DFT results

OsRhPtNi in Pmmm, #47 by r2SCAN → V/N 13.5 Å^3/atom